antipolar orthorhombic (Pbca) HfO2 with uncompensated vacancies on 1.56% of the O sites, clamped to the polar phase's (001) plane at 0% biaxial strain, in its own lowest orientation, Hf32O63 cell by LDA (remark: not checked against measurements) → shortest edge of the pseudocubic cell 4.951 Å, middle edge of the pseudocubic cell 4.976 Å, longest edge of the pseudocubic cell 5.181 Å
HfZrO4 in Pc, Ga on Hf's site next to a vacancy of O, polar orthorhombic phase, Hf and Zr in alternate (001) planes, charge +2, spin 1/2, on the O site with 2 Hf and 1 Zr at a mean 2.11 Å, about C1 symmetry, nucleus: Zr with 7 O at 2.02 to 2.32 Å, 2.32 Å from the atom with the most spin by HSE (remark: the isotropic part is numerically unsure by about 3 MHz; the isotropic part lacks core polarization) → principal ⁹¹Zr hyperfine value (smallest in size) 8.67 MHz, principal ⁹¹Zr hyperfine value (middle in size) 9.32 MHz, principal ⁹¹Zr hyperfine value (largest in size) 10.3 MHz
CH3CH2I(ads) → C2H5(ads) + I(ads) on Ir(111) at a CH2CHCH2 precoverage of 2.9 nm⁻², surface cell area 1.03 nm² by harmonic transition-state theory on r2SCAN+rVV10//rev-vdW-DF2 (remark: the same calculation in rev-vdW-DF2 missed its lab check on clean surfaces' barriers; the program warned about an electronic state; the layer rearranges into a higher form than its reference, and a lower one may exist) → log10 of the forward rate constant in s⁻¹ (200 °C) 8.8, log10 of the forward rate constant in s⁻¹ (300 °C) 9.6, log10 of the forward rate constant in s⁻¹ (400 °C) 10.2, log10 of the backward rate constant in s⁻¹ (300 °C, per site at unit coverages) -3.1
an N vacancy near the interface of pseudomorphic Al0.5Ga0.5N on GaN(0001), 0.9 Å into the GaN from interface 2, the N face, (000-1), of GaN against Al0.5Ga0.5N, at a site bonded to 1 Al + 3 Ga by HSE (remark: one site in one model; a metastable level; this method missed its lab check) → transition level above valence band of Al0.5Ga0.5N (+2/+1) 0.77 eV, transition level below conduction band of Al0.5Ga0.5N (+2/+1) 3.38 eV
aqueous [Ge(C2H4O2)(OH)4]²⁻, octahedral, singlet, ligand bound by 2 alcohol O; ligand, in any protonation state: ethylene glycol by B3LYP-D4/C-PCM with no outer waters → shortest bond length from Ge to the ligand's alcohol O 1.932 Å, longest bond length from Ge to the ligand's alcohol O 1.944 Å, shortest bond length from Ge to hydroxide 1.904 Å, longest bond length from Ge to hydroxide 1.926 Å
amorphous multicomponent oxide with In, Ga and Zn cations in a mole ratio of 2:1:3, O atom (of a hydroxyl; neighbours Zn at 1.95 Å (which has 4 O), Zn at 2.03 Å (5 O), In at 2.40 Å (5 O); H at 0.970 Å; 0.97 Å from the defect) at interstitial H (charge -1; as a hydroxyl; nearest metals Zn at 2.5 Å, Zn at 2.5 Å, In at 2.7 Å, Ga at 2.7 Å and Zn at 3.2 Å) by r²SCAN (remark: not checked against measurements; a learned potential made the glass; it may ionize in a larger cell; metals trap two of the electrons, and in HSE06 such forms are almost never as stable as charge +1; without the cell's charged background, about 0.2 eV higher per unit of positive charge; with the core hole its sign may differ) → initial-state O 1s binding-energy shift (relative to its element's mean in the defect-free film) 1.21 eV, initial-state O 1s binding-energy shift (relative to the same atom without the defect) 1.54 eV
gaseous W(NO), name: nitrosyltungsten by binary-encounter-Bethe (BEB) theory on G0W0 levels//ωB97X-D3(BJ) (remark: not checked against measurements; a ground state's spin is unsure; spin-contaminated) → peak total electron-impact ionization cross section 10.7 Å², electron energy at the peak of the ionization cross section 68 eV
α-beryllium oxide, chromium in an interstitial position by r2SCAN with HSE06 band edges (remark: a lower state may be missing; less sure for a partly filled d or f shell; the host's gap may be too narrow; the guest may have taken a host atom's site) → transition level above valence band (+1/-1) 7.01 eV, transition level below conduction band (+1/-1) 2.56 eV, transition level above valence band (-1/-2) 8.02 eV, transition level below conduction band (-1/-2) 1.55 eV
a-GaZnO (Ga:Zn = 1:1), Zn atom (bonded to 4 O at 1.90 to 2.01 Å), undefected host, quenched structure no. 3 by LAK on r2SCAN geometries (remark: such values missed their lab check; a learned potential made the glass) → quadrupole coupling C_Q of ⁶⁷Zn 18.5 MHz
wurtzite AlN with Zn on 16.7% of the cation sites and Si on 16.7% of the cation sites, (0001) film at +2% biaxial strain, one quasi-random Al32Zn8Si8N48 cell, uniform polarization reversal through the layered hexagonal structure by GGA-PBEsol (remark: not checked against measurements) → switching barrier 343.2 meV per formula unit, energy of the reversed state relative to the start, with the dopants left in place -0.1 meV per formula unit, spontaneous polarization (half the charge switched along c) 128.4 μC/cm²
monoclinic hafnium oxide, defect pair of a calcium substitutional on hafnium and a tungsten substitutional on hafnium, charge state -2, total spin 1, approximate point group C1 by HSE → net spin on all the Ca atoms 0.00 electrons, net spin on all the Hf atoms 0.07 electrons, net spin on all the O atoms 0.43 electrons, net spin on all the W atoms 1.49 electrons
the reaction RuCp2* + O* → Ru(cyclo[CCHCHCHCH])(Cp)* + OH* on Ru(0001) precovered with 10.1 O per nm², 1.59 nm² cell by rev-vdW-DF2 (remark: this method missed its lab check on clean surfaces' barriers; the barrier may be too high, as the path starts above the reactants' lowest state) → activation barrier from the separately adsorbed reactants 1.40 eV
wurtzite AlN in P63mc, Mg on Al's site next to Zr on Al's site, charge +1, spin 1/2, about Cs symmetry, nucleus: Al with 4 N at 1.87 to 1.91 Å, 1.91 Å from the atom with the most spin, mean of 2 alike by r2SCAN on HSE06 geometries → quadrupole coupling eQVzz/h of ²⁷Al 5.25 MHz, net spin on the atom (in its Voronoi cell) -0.004 electrons
gas-phase ligand-transfer reaction leading from MoCl5 + Al(N(CH3)2)3 to Mo(N(CH3)2)Cl4 + Al(N(CH3)2)2Cl by transition-state theory with Eckart tunneling on ωB97M-V//ωB97X-D3(BJ) (remark: not checked against measurements; in ωB97M-V at 300 °C it's limited by collisions, so only an upper bound; overstated, as the saddle lies below the reactants) → log10 of the reaction probability per collision (100 °C, high-pressure limit) 0.0, log10 of the reaction probability per collision (200 °C, high-pressure limit) 0.0, log10 of the reaction probability per collision (300 °C, high-pressure limit) 0.0, log10 of the reaction probability per collision (400 °C, high-pressure limit) 0.0
cubic scandium oxide, platinum substitutional on scandium, Wyckoff 24d, CN = 6 (O), d_avg = 2.12 Å by HSE → distance from the Pt atom to its nearest neighbour, O (charge 0) 2.01 Å, displacement of the Pt atom from the lattice site (charge 0) 0.10 Å, distance from the Pt atom to its nearest neighbour, O (charge -1) 1.99 Å, displacement of the Pt atom from the lattice site (charge -1) 0.24 Å, distance from the Pt atom to its nearest neighbour, O (charge -3) 1.99 Å, displacement of the Pt atom from the lattice site (charge -3) 1.21 Å
InAlP2 in P-4m2, manganese in an interstitial position by r²SCAN → distance from the Mn atom to its nearest neighbour, P (charge +2) 2.41 Å, distance from the Mn atom to its nearest neighbour, P (charge +1) 2.40 Å, distance from the Mn atom to its nearest neighbour, P (charge 0) 2.30 Å
gas-phase abstraction Ti(CH3)2Cp2 + H → Ti(CH2)(CH3)Cp2 + H2 by ωB97X-D3(BJ) → Hirshfeld charge on the Ti in the first product 0.31 e, H-H distance (new bond in the second product) 0.76 Å, H-H Mayer bond order (new bond in the second product) 1.00
otherwise H-covered Si(001)-2×1, reaction GeCl3* + H* → GeCl2* + HCl(g) (elimination from an adsorbed fragment; the group's Cl leaves with the other site's H) at the two atoms of one dimer (Si-GeCl3 and Si-H), 2.36 nm² cell by r2SCAN+rVV10 (remark: the path's product lies well above the lowest) → change in the cell's outward dipole (after the step, with any gaseous product gone, from the surface before the step) 0.36 e Å
metathesis reaction AlF3 + In(CH3)3 → Al(CH3)F2 + In(CH3)2F in the gas phase by collision-limit rate theory on r2SCAN-D4//ωB97X-D3(BJ) (remark: not checked against measurements; no saddle was found, and the real rate may be far lower; the pair may be trapped as a complex) → log10 of an upper bound on the rate constant in cm³ molecule⁻¹ s⁻¹ (100 °C, high-pressure limit) -14.5, log10 of an upper bound on the rate constant in cm³ molecule⁻¹ s⁻¹ (200 °C, high-pressure limit) -13.3, log10 of an upper bound on the rate constant in cm³ molecule⁻¹ s⁻¹ (300 °C, high-pressure limit) -12.5, log10 of an upper bound on the rate constant in cm³ molecule⁻¹ s⁻¹ (400 °C, high-pressure limit) -12.0
a Ge vacancy near the interface of SiO2 on Ge(001), 7.7 Å into the Ge from interface 1, at a site bonded to 4 Ge, Fermi level at the VBM of Ge, against Ge by HISS (remark: one site in one model; not checked against measurements) → formation energy (charge -4) 6.48 eV
metathesis reaction WOF4 + SiCl4 → WOClF3 + SiCl3F in the gas phase by PBE0-D3(BJ)//ωB97X-D3(BJ) (remark: not checked against measurements) → reaction enthalpy at 298 K -24.5 kJ/mol
sinoite (disilicon dinitride oxide), defect pair of the oxygen vacancy and the silicon vacancy, minimum-energy configuration at every charge state by HSE (remark: not checked against measurements) → relaxation volume (charge -2, Fermi level at the valence band top) 11.2 Å³, relaxation volume (charge -2, Fermi level at the conduction band bottom) -7.4 Å³, slope of the formation energy with tensile biaxial strain in the (001) plane (charge -2, Fermi level at the valence band top) -124 meV/%, slope of the formation energy with tensile strain under uniaxial stress along [100] (charge -2, Fermi level at the valence band top) -2 meV/%
the reaction Al(CH3)3* → Al(CH3)2* + CH3* on Al/Ni-terminated NiAl(110) precovered with 3.2 CH2CHCH2 per nm², 0.94 nm² cell by harmonic transition-state theory on RPBE//rev-vdW-DF2 (remark: the saddle has no imaginary mode on a rigid slab) → log10 of the backward rate constant in s⁻¹ (300 °C, per site at unit coverages) 4.4
indium gallium zinc oxide in R3m, cadmium substitutional on gallium, Δμi = 0 for all elements, relative to the elemental phases by HSE (remark: not checked against measurements) → formation energy with Fermi level at valence band top (charge +1) 4.26 eV